DFT results

amorphous Te0.64Ga0.3As0.06 by r2SCAN+rVV10 (remark: a learned potential made the glass; this method failed its lab check; its conductivities tend to be low) => Allen-Feldman thermal conductivity at 300 K 0.143 W/(m K), thermal diffusivity at 300 K 0.118 mm²/s
amorphous hafnium aluminum oxynitride (Hf0.6Al0.4O0.881N0.612) by r2SCAN+rVV10 (remark: a learned potential made the glass) => harmonic heat capacity (500 K) 0.385 J/(g K), harmonic heat capacity (600 K) 0.401 J/(g K)